Simulation summary

We ran PBEsol on PbV₃O₈ in Cmmm, no. 65 and found that its minimum optical phonon frequency ω_min at the Γ point (imaginary modes negative) is -137.2 1/cm.
When Sr₂PbTiO₆ in P4/mmm, no. 123 is calculated with PBEsol, the minimum optical phonon frequency ω_min at the Γ point (imaginary modes negative) is -274.2 1/cm.
We ran CHGNet 0.3.0 (machine-learned potential) on Nd₂FeO₄ in I4/mmm, no. 139 and found that its minimum optical phonon frequency ω_min at the Γ point (imaginary modes negative) is -87.81 1/cm.
We ran PET-OMat-S (machine-learned potential) on Hf₃TiNb₂N₆ in P3̄m1, no. 164 and found that its minimum optical phonon frequency ω_min at the Γ point (imaginary modes negative) is 71.95 1/cm.
We ran SevenNet-l3i5+D3(BJ) (machine-learned potential) on Al₄TeSeS₂ in P3m1, no. 156 and found that its minimum optical phonon frequency ω_min at the Γ point (imaginary modes negative) is 20.79 1/cm.
We ran CHGNet 0.3.0 (machine-learned potential) on B2 RuAl in Pm3̄m, no. 221 (biaxially strained by +2% in the (111) plane, cell otherwise fixed) and found that its minimum optical phonon frequency ω_min at the Γ point (imaginary modes negative) is 116.2 1/cm.
We ran PBEsol on AgAuI2 in P3m1 and found that its minimum optical phonon frequency ω_min at the Γ point (imaginary modes negative) is 10.93 1/cm.
We ran PBE+D3(BJ) on Cs₂HgSe in Fm3̄m, no. 225 and found that its minimum optical phonon frequency ω_min at the Γ point (imaginary modes negative) is 41.06 1/cm, its mean clamped-ion dielectric constant is 6.324, its directionally averaged long-wavelength refractive index is 2.515 and its extraordinary minus ordinary refractive index is 0.000.
We ran r2SCAN+rVV10 on K5AgS3 in P-62m (on the lattice of K5AgSe3) and found that its minimum optical phonon frequency ω_min at the Γ point (imaginary modes negative) is 43.26 1/cm.
When ordered Cd₀.₅Hg₀.₅Se in Pmn2₁, no. 31 is calculated with Stillinger-Weber (force field), the minimum optical phonon frequency ω_min at the Γ point (imaginary modes negative) is 53.07 1/cm.
When rhombohedral perovskite CsGeI₃ (biaxially strained by -0.5% in the (112̄0) plane) is calculated with PBEsol, the minimum optical phonon frequency ω_min at the Γ point (imaginary modes negative) is 24.16 1/cm.
When InGa₂Al₂N₅ in R3m, no. 160 is calculated with PET-OMat-S (machine-learned potential), the minimum optical phonon frequency ω_min at the Γ point (imaginary modes negative) is 71.64 1/cm.
We ran PBE on TlO₄Cl in F4̄3m, no. 216 (biaxially strained by +1.5% in the (110) plane) and found that its minimum optical phonon frequency ω_min at the Γ point (imaginary modes negative) is -70.12 1/cm, its mean clamped-ion dielectric constant is 2.485 and its directionally averaged long-wavelength refractive index is 1.576. When unstrained TlO4Cl (Pnma) is measured, the refractive index is 1.6541 (at 589 nm, greatest principal value).
When NaBeSb in P6₃/mmc, no. 194 (biaxially strained by -2.4% in the (0001) plane) is calculated with SevenNet-0+D3(BJ) (machine-learned potential), the minimum optical phonon frequency ω_min at the Γ point (imaginary modes negative) is 38.48 1/cm.
We ran PBEsol on fluorite-type SrCl₂ and found that its minimum optical phonon frequency ω_min at the Γ point (imaginary modes negative) is 141.2 1/cm, its mean clamped-ion dielectric constant is 3.018, its directionally averaged long-wavelength refractive index is 1.737 and its extraordinary minus ordinary refractive index is 0.000. In the lab, it shows an electronic permittivity of 2.86 (single crystal, 300 K, from classical oscillator fit to measured reflectivity, far-infrared reflectivity) and a refractive index of 1.6.
We ran r2SCAN on spinel Zr₃N₄ and found that its minimum optical phonon frequency ω_min at the Γ point (imaginary modes negative) is 78.30 1/cm and its extraordinary minus ordinary refractive index is 0.000.